{"formula": "BaPdO3", "sg": "R-3", "xc": "TPSS", "remark": "doubtful: it includes the strain energy of another functional's geometry", "ΔHf [eV per atom]": -1.31}
{"formula": "Nb₅W₃", "sg": "P4/mmm", "xc": "PET-OMAD-S (machine-learned potential)", "bulk modulus [GPa]": 193}
{"formula": "ordered Sn₀.₁₂₅Si₀.₈₇₅", "sg": "Amm2", "case": "+2.25% axial strain in the [001] direction", "xc": "PET-MAD-S 1.6 (machine-learned potential)", "isotropic average of the lattice thermal conductivity tensor at 300 K [W m⁻¹ K⁻¹]": 44.90, "direction-averaged lattice contribution to the thermal conductivity at 300 K with every element isotopically pure [W m⁻¹ K⁻¹]": 49.67}
{"formula": "ordered GaTe₀.₅S₀.₅", "sg": "P3̄m1", "xc": "LDA", "lowest zone-center optical phonon frequency (negative if imaginary) [cm-1]": 22.56}